PBEsol gives La2Be30Si3 in P-6 a magnetic moment per atom of 0.00 Bohr magnetons per atom.
r2SCAN gives YAl4 in Imma a magnetic moment per atom of 0.00 Bohr magnetons per atom.
r2SCAN gives Y2ScTiGe2 in Pccm a magnetic moment per atom of 0.08 Bohr magnetons per atom.
r²SCAN+U gives Co3V2O8 (cobalt orthovanadate) in R-3m a magnetic moment per atom of 0.69 Bohr magnetons per atom.